Calculated properties

Formula & Symmetry & Case & Functional & Remark & Result \\
\hline
the gas-phase dissociative ionization e⁻ + NMe2Pr → CH2NMe2 + C2H5⁺ + 2 e⁻ & - & parent molecule: N,N-dimethylpropylamine & ωB97M-V//ωB97X-D3(BJ) & - & thermodynamic energy threshold E$_{thr}$ at 0 K 11.33 eV \\
a shorted capacitor of wurtzite Al0.67Sc0.33N (0001) between Pt(111) electrodes & - & 8 cation planes thick, ordered alloy with zigzag chains of the rarer cation, fcc Pt strained to fit the film, abrupt single-domain model, with 1/3 N removed for each outermost cation at its top interface, polarized toward the top interface & r²SCAN+rVV10 & not checked against measurements & change in the top electron barrier on going from the stoichiometric to the off-stoichiometric interface -1.90 eV \\
free pair of neutral chromium and ruthenium atoms & - & lowest state found, positive when the dipole vector (− to +) points toward Ru & scalar-relativistic r²SCAN & - & dipole moment with the atoms 2 Å apart -0.61 D \\
regular O site near the interface between amorphous In$_{3}$GaZn$_{2}$O$_{8}$ and amorphous Al$_{2}$O$_{3}$ on top of it & - & 0.6 Å into the amorphous In3GaZn2O8 from interface 2, total charge +1, reaction: O-H → H on another O, sought towards the channel's middle & r²SCAN + harmonic transition-state theory & one path at one site in one model; only H's modes are counted; no tunnelling; not checked against measurements & hydrogen/deuterium rate ratio of the forward reaction at 125 °C 3.4; hydrogen/deuterium rate ratio of the forward reaction at 400 °C 2.2; KIE (k$_{H}$/k$_{D}$) of the reverse reaction at 125 °C 3.5; KIE (k$_{H}$/k$_{D}$) of the reverse reaction at 400 °C 2.3 \\
Ga$_{2}$O$_{3}$ with an amorphous structure & - & O atom (bonded to 3 Ga; 2.91 Å from the defect) at interstitial H (charge -1; as H on metal; nearest metals Ga at 1.6 Å, Ga at 2.1 Å, Ga at 2.8 Å, Ga at 2.8 Å and Ga at 3.5 Å) & DFT-r2SCAN & such values missed their lab check; a learned potential made the glass; usually not the lowest form at this charge & ¹⁷O C_Q 4.83 MHz; η$_{Q}$ 0.77 \\
amorphous In-Ga-Zn oxide (In:Ga:Zn = 2:1:1) & - & Ga atom (with a share of the trapped electrons; neighbours O at 1.86, 1.93 and 1.97 Å; nearest metal In at 2.76 Å; 3.13 Å from the defect) at interstitial H (charge -1; as a hydroxyl; nearest metals Zn at 2.5 Å, Ga at 2.8 Å, In at 2.8 Å, In at 3.0 Å and In at 3.0 Å) & LAK on r²SCAN geometries & such values missed their lab check; a learned potential made the glass; it may ionize in a larger cell; metals trap two of the electrons, and in HSE06 such forms are almost never as stable as charge +1 & ⁷¹Ga C_Q -20.3 MHz; η$_{Q}$ 0.60 \\
amorphous HfO$_{2}$ with 6.7 OH/nm² & - & reaction BuPO3H2 → PC4H10O3* + H* (BuPO3H2 = butylphosphonic acid), 1.19 nm² supercell & r²SCAN+rVV10 & not checked against measurements; one patch of a glass that a learned potential made & energy change of reaction from isolated reactants to adsorbed products -2.49 eV \\
Mo & Im-3m & free-standing 0.89 nm thick (110) film, 4 atomic layers, 300 K, current along [1-1-1] & RPBE on rescaled r²SCAN geometries & not checked against measurements & ballistic-limit G/W 18.8 G₀/nm; G$_{ballistic}$/A 1.62 ×10¹⁵ S/m²; Sharvin conductance per unit area relative to the bulk value 1.33; conductivity normalised by its bulk value at the same constant τ 1.07 \\
acetic acid adsorbed on Si(100)-(2×1), with one NH2 and one H on each dimer, and every NH2 on the same side of the row & - & coverage 0.85 per nm², reacted: 1 of its O on 1 Si, 1 of its C on 1 Si, inserted into a surface bond, and in the surface 1 Si-Si bond opened & rev-vdW-DF2//r²SCAN+rVV10 & not checked against measurements; other products may be lower & ΔE$_{ads}$, reactive, from the gas phase (exothermic < 0) -0.84 eV \\
polar orthorhombic (Pca21) ZrO2 with Ce on 6.25% of the cation sites & - & (001) film at +1% biaxial strain, one quasi-random Zr30Ce2O64 cell & DFT (LDA) & not checked against measurements & calculated energy gap (counting any defect levels) 2.1 eV \\
amorphous SiO$_{2}$ with 4.1 OH/nm² & - & reaction acetone → C3H6O* (in which the surface's O-Si bond parts), at a gas pressure of 10 Pa, in a 1.45 nm² simulation cell & transition-state theory on ωB97M-V//r²SCAN+rVV10 & r2SCAN+rVV10 missed its lab check on sticking probabilities; one patch of a glass that a learned potential made; the slab has a lower form; with estimated vibrations & Arrhenius E$_{a}$ of the reaction from the adsorbed state at 250 °C 2.05 eV; log10 of the rate constant from the adsorbed state in s⁻¹ at 250 °C -8.5; log10(k_−1/s⁻¹) for the reverse step at 250 °C -8.3; log10 of the reaction probability at 250 °C -16.0 \\
Ni at the Σ5 (210)[001] symmetric tilt grain boundary in fcc Cu & - & most stable site, one solute atom per 0.86 nm² & DFT-r2SCAN & - & distance from the Ni solute to the nearest Cu atom 2.40 angstrom; atoms-in-molecules (AIM) charge of the Ni solute atom -0.08 e; Ni solute Voronoi volume 11.2 Å³ \\
RbIn$_{4}$ & I4/mmm, no. 139 & geometry optimized at the r²SCAN level & r²SCAN + Boltzmann transport with a constant mean free path & this method missed its lab check; a component's sign depends on the scattering that is assumed; the bands' parts of the mean Hall coefficient nearly cancel, so unequal scattering could change even its sign; so anisotropic that a polycrystal's value can lie far from the mean & ordinary Hall effect (OHE) coefficient in a weak a-axis magnetic field at 295 K (negative for electrons) 1.99 ×10⁻¹⁰ m³/C; low-field ordinary Hall coefficient R$_{H}$ at 295 K for B ∥ c 3.12 ×10⁻¹⁰ m³/C; ordinary Hall coefficient R$_{0}$ in the weak-field limit at 295 K, averaged over directions (negative for electron-like carriers) 2.36 ×10⁻¹⁰ m³/C \\
cobalt disilicide & Fm$\bar{3}$m, no. 225 & [100](001) slip, 1.36 Å between the planes across the cut, both in-plane directions shortened by 2% & DFT-r2SCAN & not checked against measurements & unstable stacking fault energy γ$_{usf}$ with relaxation only normal to the slip plane 2231 mJ/m²; position of the unstable stacking fault as a fraction of the slip vector (normal relaxation only) 0.28; τ$_{max}$ (relaxed only along the normal) 24.90 GPa \\
surface reaction cyclo[CCCH$_{2}$CHCHCHCHCH](ads) → cyclo[CCCH$_{2}$CHCHCCHCH](ads) + H(ads) on IrAl(110) with mixed Al/Ir termination & - & - & harmonic transition-state theory on r²SCAN+rVV10//rev-vdW-DF2 & the same calculation in rev-vdW-DF2 missed its lab check on barriers & lg(k$_{fwd}$/s⁻¹) at 200 °C 0.6; lg(k$_{fwd}$/s⁻¹) at 300 °C 2.8; lg(k$_{fwd}$/s⁻¹) at 400 °C 4.4; log10 of the site-normalized backward rate constant in s⁻¹ at unit coverages, 300 °C 2.4 \\
first intermediate in the aqueous cleavage of the Si-O bond of Si(OSiH3)F2-OSiH3 (a cluster model of SiO2) by water (helped by H3PO4) & - & 3 further explicit waters, etchant at 1 mol/L, associative path; at this point: adduct & B3LYP-D4/C-PCM & - & r(Si–O_leaving) 1.658 angstrom \\
amorphous HfO2 between TiN(001) electrodes with 5.2 more O per nm² & - & O atom (bonded to 1 H at 0.97 Å, 1 Ti at 2.00 Å and 1 Hf at 2.39 Å; bonded to the added H; 2.1 Å into the amorphous HfO2 from the electrode's outer plane) at interstitial H (2.4 Å into the amorphous HfO2 from the electrode's outer plane) in a stack & r²SCAN ΔSCF & atoms' shifts narrowly missed their lab check; one small model of the interface; the stack has a lower, rebuilt form & O 1s binding energy shift with respect to the same atom without the defect 1.75 eV \\
bixbyite In2O3 & Ia-3 & He migration by the interstitial mechanism, path: the lowest for long-range travel, charge 0 & DFT-r2SCAN & not checked against measurements & lowest eigenvalue of the saddle-point elastic dipole tensor relative to the orientation-averaged ground state (positive for lattice expansion) -0.6 eV; intermediate principal component of the activation elastic dipole, saddle point minus orientation-averaged ground state (positive if it expands the crystal) 3.6 eV; highest principal value of the activation elastic dipole tensor (saddle point minus orientation-averaged ground state, positive for expansion) 4.9 eV \\
gaseous GaFCl & - & name: chlorofluorogallium & binary-encounter-Bethe (BEB) theory on Hartree-Fock orbitals with an ωB97M-V threshold & not checked against measurements & electron-impact ionization rate constant (Maxwellian EEDF, T$_{e}$ = 2 eV) 1.2e-16 m³/s; electron-impact ionization rate constant (Maxwellian EEDF, T$_{e}$ = 3 eV) 1.1e-15 m³/s; electron-impact ionization rate constant (Maxwellian EEDF, T$_{e}$ = 5 eV) 7.5e-15 m³/s; electron-impact ionization rate constant (Maxwellian EEDF, T$_{e}$ = 10 eV) 4.2e-14 m³/s \\
amorphous InGaZnO$_{4}$ with a low mass density of 4.75 g cm⁻³ & - & metal with a share of the trapped electrons at an O vacancy holding one H (charge -1; with two electrons trapped on metals) & LAK on r²SCAN geometries & such values missed their lab check, which had only other elements; a learned potential made the glass; some sites may ionize in a larger cell; some sites aren't minima in HSE06; some sites include a lasting rearrangement of the glass; most sites are probably less stable than at charge +1 & mean absolute nuclear quadrupole coupling constant C_Q of indium-115 across the 11 sites with 4 bonded oxygen neighbours 232 MHz \\
NH3 adsorbed on Al-terminated Al3Ti(110) & - & - & rev-vdW-DF2 & - & ΔE$_{ZPE}$ upon adsorption 0.09 eV; q$_{ads}$ (Bader) -0.05 e; work function change upon adsorption at one adsorbate per 1.4 nm² -0.70 eV; maximum harmonic vibrational wavenumber of the adsorbate 3414 cm⁻¹ \\
appearance of H⁺ from gaseous SiHFBr under electron impact (co-products: SiFBr + 2 e⁻) & - & - & r²SCAN-D4//ωB97X-D3(BJ) & not checked against measurements & thermodynamic energy threshold E$_{thr}$ at 0 K 15.72 eV \\
O-precovered Ru(0001) (0.25 ML, hcp sites, 2×2) & - & surface Ru atom (bonded to H and 9 Ru; 1.2 Å below the adsorbate-free surface's top heavy atom; one of 2 alike) beside reacted SiH3Cl (split into ClHSi (on O and Ru) and 2 × H (on Ru)), 0.99 nm⁻² coverage & r²SCAN on r²SCAN+rVV10 geometries & other products may be lower & Ru Bader charge (ground state) 0.05 e; atoms-in-molecules (AIM) charge on Ru with the core vacancy present and its charge counted -0.24 e; highest minus lowest initial-state Ru 3d5/2 core-level shift (CLS) among like atoms 0.18 eV \\
appearance of H⁺ from gaseous SiHFI under electron impact (co-products: SiFI + 2 e⁻) & - & - & r²SCAN-D4//ωB97X-D3(BJ) & not checked against measurements & thermodynamic energy threshold E$_{thr}$ at 0 K 15.76 eV \\
oxygen vacancy (V_O) in amorphous indium gallium zinc oxide with In:Ga:Zn = 10:1:1 & - & E$_{F}$ − E$_{CBM}$ = 0, Δμ = 0 with respect to ½O$_{2}$ & DFT-HSE06 & a learned potential made the glass; not checked against measurements; some of its traps are shallow in r2SCAN, and may ionise in a larger cell & σ of the defect formation energy E^f over all sampled sites for q = 0 0.44 eV \\
the reaction HN(CH3)2* → CH3NHCH2* + H* on W(110) & - & - & rev-vdW-DF2 & this method missed its lab check & forward barrier E$_{a}$,fwd, referenced to the adsorbed reactant 0.60 eV; apparent activation energy relative to the gas-phase reactant -0.81 eV \\
CCHCC* dissociation into CHC* and C2* on the Al/Co-terminated CoAl(110) surface & - & - & harmonic transition-state theory on r²SCAN+rVV10//rev-vdW-DF2 & the same calculation in rev-vdW-DF2 missed its lab check on barriers; the program warned about an electronic state; the slab's lower magnetic state isn't used & log10 of the site-normalized backward rate constant in s⁻¹ at unit coverages, 300 °C 6.9 \\
amorphous 1:1:2 indium-gallium-zinc oxide & - & H atom (neighbours Zn at 1.72 Å (which has 3 O), In at 1.77 Å (4 O); nearest O at 2.58 and 2.66 Å; H at 2.15 Å) at an O vacancy holding two H (charge 0; as two H on metals; the missing O was bonded to 2 In and 2 Zn; nearest metals Zn at 1.8 Å, In at 2.2 Å, In at 2.4 Å, Zn at 3.0 Å and Ga at 3.4 Å) & HSE06 on r²SCAN geometries & such values missed their lab check, which had only other elements; a learned potential made the glass & ²H quadrupole coupling constant C_Q 0.086 MHz; η$_{Q}$ 0.09 \\
wurtzite AlN with substitutional Si (8.33% of cations) and substitutional C (8.33% of anions) & - & zero stress, one Al$_{44}$Si$_{4}$C$_{4}$N$_{44}$ special quasirandom structure (SQS) & DFT-r2SCAN & the same calculation in r2SCAN+rVV10 missed its lab check & high-frequency relative permittivity ε$_{∞}$ perpendicular to c 4.37; ion-clamped dielectric constant parallel to c 4.57 \\
surface step H$_{2}$O$_{2}$* + Cl* → OOH* + HCl* on the (111) face of nickel & - & - & RPBE//rev-vdW-DF2 & only an estimate, as no saddle converged; a reactant or product has no intact minimum & E$_{a}$ relative to separately adsorbed reactants 1.13 eV \\
EtCOOH adsorbed on bare C54-TiSi2(001) & - & non-dissociative adsorption, θ = 0.64 nm⁻² & r²SCAN+rVV10 & the thin slab distorts; the surface is metastable, as it has a lower form; a bond of the surface opens & distortion energy of the surface on adsorption 0.21 eV; deformation energy of the adsorbate 3.78 eV; ΔE$_{int}$ of the deformed adsorbate and slab -6.20 eV; nonlocal correlation contribution to the adsorption energy (dispersion) -0.40 eV \\
germanium & Fd$\bar{3}$m, no. 227 & aluminum at a substitutional germanium site at the extrinsic stacking fault on the (111) plane, net charge -1, measured from its energy on the bulk site & HSE06 on r²SCAN geometries (VASP) & not checked against measurements & E$_{site}$ at d = 1.2 Å from the fault center (cubic layer) 0.005 eV; E$_{seg}$ (hexagonal stacking, 2.0 Å from the fault midplane) 0.008 eV; E$_{seg}$ (hexagonal stacking, 4.5 Å from the fault midplane) 0.002 eV \\